Computed values

* La$_2$CuGe$_6$ (Amm2): r²SCAN density ρ 6.67 g/cm^3, energy relative to competing phases 67 meV/atom, E$_{coh}$ 4.38 eV atom⁻¹, electronic density of states at the Fermi level N(E$_F$) 0.27 per eV per atom
* PbLaO$_2$Cl (Cmcm): r²SCAN density ρ 6.80 g/cm^3, energy relative to competing phases 43 meV/atom, E$_{coh}$ 5.31 eV atom⁻¹
* MgB2C2 (P-3m1): r²SCAN density ρ 3.15 g/cm^3, energy relative to competing phases 209 meV/atom, E$_{coh}$ 5.88 eV atom⁻¹
* LiTlSnTe$_2$ (P4/nmm): PBE density ρ 5.89 g/cm^3, energy relative to competing phases 38 meV/atom, E$_{coh}$ 2.80 eV atom⁻¹
* SrCuSn$_3$ (I4mm): r²SCAN density ρ 6.51 g/cm^3, E$_{coh}$ 3.43 eV atom⁻¹, electronic density of states at the Fermi level N(E$_F$) 0.259 per eV per atom
* TiNb$_2$ (P$\bar{3}$m1): r²SCAN density ρ 7.28 g/cm^3, energy relative to competing phases 30 meV/atom, E$_{coh}$ 5.82 eV atom⁻¹, electronic density of states at the Fermi level N(E$_F$) 1.35 per eV per atom
* cubic perovskite rubidium calcium hydride: r²SCAN density ρ 2.32 g/cm^3, energy relative to competing phases 9 meV/atom, E$_{coh}$ 2.46 eV atom⁻¹
* K$_2$PdBr$_6$ (potassium hexabromopalladate) (I4/m): r²SCAN+rVV10 density ρ 4.21 g/cm^3, E$_{coh}$ 2.80 eV atom⁻¹